Calculated properties

| Formula | Case | Theory | Remark | C 1s binding energy (referenced to the vacuum level of the adsorbate-free surface, calibrated to one measured line) [eV] |
|---|---|---|---|---|
| hydroxylated alpha-phase Al2O3 (0001) with 15.3 × 10¹⁴ bridging OH groups per cm² | C atom (in C12H27HfO3; bonded to O and 3 C; one of 3 alike) of the adsorbed product of the step O-H* + Hf(OtBu)4 → O-Hf(OtBu)3* + tBuOH, adsorption density 0.73 nm⁻² | r2SCAN ΔSCF on r2SCAN+rVV10 geometries | its lab check passed, but had no case like this; the product may have lower forms | 290.51 |
| α-cristobalite SiO2(101) with 4.9 single silanols per nm² | C atom (bonded to 3 H and C; one of 5 alike) of intact adsorbed Ta(OEt)5, coverage 0.61 per nm² | r2SCAN ΔSCF on r2SCAN+rVV10 geometries | its lab check passed, but had no case like this | 290.01 |